Ba₆Hf₅S₁₆ (I4/mmm), n-type conduction
functional: r2SCAN+SOC
remark: The undoped crystal's own electrons and holes change the coefficient by 10 μV/K or more up to 10¹⁸ per cm³ at 900 K, and the second set's often at heavier doping and lower temperature too. Those values hang on the gap, and on giving electrons and holes the same relaxation time. r2SCAN usually makes a gap too narrow. HSE06 gives these bands a gap of 1.32 eV
Seebeck coefficient at 300 K (doping 1e+18 per cm³): -402 μV/K
Seebeck coefficient at 300 K (doping 1e+19 per cm³): -206 μV/K
Seebeck coefficient at 300 K (doping 1e+20 per cm³): -51 μV/K

LaNb7O19 (P321), electrons
functional: HSE06+SOC
Seebeck coefficient at 300 K (doping 1e+18 per cm³): -643 μV/K
Seebeck coefficient at 300 K (doping 1e+19 per cm³): -445 μV/K
Seebeck coefficient at 300 K (doping 1e+20 per cm³): -246 μV/K
Seebeck coefficient at 300 K (doping 1e+21 per cm³): -45 μV/K

Y₂ZnS₄ (Fd3̄m), n-type conduction
functional: r2SCAN+SOC
Seebeck coefficient at 300 K (doping 1e+18 per cm³): -326 μV/K
Seebeck coefficient at 300 K (doping 1e+19 per cm³): -146 μV/K
Seebeck coefficient at 300 K (doping 1e+20 per cm³): -41 μV/K

ZrP₂S₆ (P4₂/m), n-type conduction
functional: HSE06+SOC
Seebeck coefficient at 300 K (doping 1e+18 per cm³): -469 μV/K
Seebeck coefficient at 300 K (doping 1e+19 per cm³): -274 μV/K
Seebeck coefficient at 300 K (doping 1e+20 per cm³): -107 μV/K
Seebeck coefficient at 300 K (doping 1e+21 per cm³): -44 μV/K